{"compound": "periclase (MgO)", "system": "substitutional cerium on the magnesium site (Ce_Mg), defects of charge +2 at 1 × 10²⁰ cm⁻³, no scattering by free electrons or holes", "method": "r2SCAN + T-matrix and Boltzmann transport", "remark": "this method missed its lab check on dopants that give free carriers", "lattice thermal conductivity κL at 300 K in the mass-only approximation for defect scattering [W m⁻¹ K⁻¹]": 43.0}
{"compound": "amorphous SiO2 with 4.1 OH per nm², carrying the product of O-H* + RuCpEt(CO)2 → O-Ru(C5H5)(CO)2* + C2H6", "system": "reaction Ru(C5H5)(CO)2* + H2 → RuH(C5H5)(CO)2* + H* (with that H on an atom that held the fragment, and then RuC7H6O2 leaves to the gas), 1.45 nm² periodic slab, gas held at 10 Pa", "method": "transition-state theory on HSE06-D3(BJ)//r2SCAN+rVV10", "remark": "not checked against measurements; one patch of a glass that a learned potential made; the precursor's own reaction is doubtful; the slab has a lower form", "kB T² d ln k/dT for the reaction from the adsorbed state at 250 °C [eV]": 1.19, "common logarithm of the forward reaction rate coefficient (per second, from the adsorbed state) at 250 °C": 0.5, "log10 of the reverse rate constant in s⁻¹ at 250 °C": -3.0, "−kB d ln k_des/d(1/T) of the gaseous product at 250 °C [eV]": 0.92, "log10[k_des(product) (s⁻¹)] at 250 °C": 9.7, "lg of the reactive collision probability at the surface at 250 °C": -12.5}
{"compound": "hydroxylated (-111) surface of monoclinic ZrO2, with 4.5 bridging OH groups per nm²", "system": "reaction O-H* + Hf(MeCp)2Me(OMe) → O-Hf(MeCp)2(OMe)* + CH4 (Hf(MeCp)2Me(OMe) = methoxo(methyl)bis(methylcyclopentadienyl)hafnium), in-plane cell area 1.33 nm²", "method": "r2SCAN+rVV10", "remark": "this method missed its lab check on barriers; other bonds change too", "ETS − E(separated reactants) [eV]": -0.94}
{"compound": "Ge(111), with one H on each top Ge atom", "system": "reaction Ge-H* + HfCl4 → Ge-HfCl3* + HCl (ligand exchange on a hydrogen-ended surface), 1.25 nm² cell", "method": "transition-state theory on rev-vdW-DF2//r2SCAN+rVV10", "remark": "not checked against measurements", "log10[k(300 °C)/s⁻¹], starting from the adsorbed state": -1.7, "log10[k(400 °C)/s⁻¹], starting from the adsorbed state": 0.4}
{"compound": "gas-phase reaction Sr(NEtMe)2 → SrH(NEtMe) + MeN=CHMe", "method": "ωB97M(2)//PBE0-D3(BJ)", "remark": "not checked against measurements; the saddle lies below the separated products", "ΔH‡_298K for a single step [kJ mol⁻¹]": 87.7}
{"compound": "Si dangling bond back-bonded to two Si and one O near the HfO2/Si(001) interface", "system": "0.5 Å beneath the top (001) surface of Si in contact with HfO2, interface 1", "method": "HSE06", "remark": "one site in one model; this method failed its lab check; includes rebonding", "vertical CTL (0 → -1) referenced to the Si VBM [eV]": 1.49, "lattice relaxation energy following the vertical 0 → -1 transition [eV]": 0.46, "vertical CTL (-1 → 0) referenced to the Si VBM [eV]": 0.47, "lattice relaxation energy following the vertical -1 → 0 transition [eV]": 0.56, "ΔQ = (Σ mi ΔR_i²)^½ between charge states 0 and -1 [amu^½ Å]": 5.5}
{"compound": "Si dangling bond backed by two Si and one O near the SiO2/Si0.75Ge0.25(001) interface, with the Si0.75Ge0.25 strained to Si", "system": "0.7 Å into the Si0.75Ge0.25 from interface 2, total charge 0, reaction: Si-H + HF → Si-F + H2", "method": "r²SCAN", "remark": "one path at one site in one model; an end point may not be fully relaxed; the products have a lower arrangement; not checked against measurements", "reverse barrier [eV]": 1.48, "energy difference between final and initial states, E_f − Ei [eV]": -0.25}
{"compound": "gaseous SbEt2⁻", "system": "singlet, anion of: diethylantimony", "method": "ωB97X-D3(BJ)", "net atomic charge of antimony in the Hirshfeld scheme [e]": -0.41, "Hirshfeld partial charge of each Et group [e]": -0.30}
{"compound": "InGaZnO4 in the amorphous state", "system": "In atom (neighbours O at 2.14, 2.17, 2.18, 2.18, 2.19 and 2.29 Å; nearest metal In at 3.22 Å; 3.72 Å from the defect) at interstitial H (charge 0; as H on metal; nearest metals Zn at 1.9 Å, In at 2.7 Å, Ga at 2.9 Å, Ga at 3.2 Å and In at 3.2 Å)", "method": "LAK on r2SCAN geometries", "remark": "a learned potential made the glass; the structure isn't a minimum in HSE06; the isotropic part lacks core polarization; this form is never the stable one in HSE06", "¹¹⁵In isotropic hyperfine coupling constant [MHz]": -25.9, "¹¹⁵In A-tensor principal value (smallest by absolute value) [MHz]": -25.4, "middle eigenvalue of the In-115 hyperfine matrix (ordered by magnitude) [MHz]": -26.0, "A_max(¹¹⁵In) (hyperfine principal value of largest magnitude) [MHz]": -26.2}
{"compound": "gas-phase abstraction pathway from ZrCl4 + CH3 to ZrCl3 + CH3Cl", "method": "CCSD(T)//ωB97X-D3(BJ)", "remark": "the same calculation in ωB97M-V missed its lab check on activation energies; the saddle lies below the separated products; its basis overbinds saddles with such heavy atoms, so the barrier is probably too low", "298 K activation enthalpy for the doublet channel measured from the separated-reactant asymptote [kJ mol⁻¹]": 99.4}
{"compound": "substitutional hydrogen on an oxygen site, H_O, in amorphous indium gallium zinc oxide (In:Ga:Zn = 4:1:1)", "method": "r²SCAN", "remark": "a learned potential made the glass; not checked against measurements", "σ over sites of the H insertion energy per atom, from H2 gas into the vacancy, empty charge state 0, filled charge state +1, EF = CBM [eV]": 0.24, "σ over sites of the H insertion energy per atom, from H2 gas into the vacancy, empty charge state +2, filled charge state +1, EF = CBM [eV]": 0.46}
{"compound": "β-Si3N4(0001) with 6.0 NH2 and 6.0 NH per nm²", "system": "recoil ejection of H from the surface, kick along the outward normal to the H atom, which has 1 H-N bond to the surface and is outermost, 1.50 nm² cell at 0 K", "method": "PBEsol on r2SCAN geometries", "remark": "not checked against measurements", "frozen-geometry removal energy E_rem of neutral H [eV]": 5.15}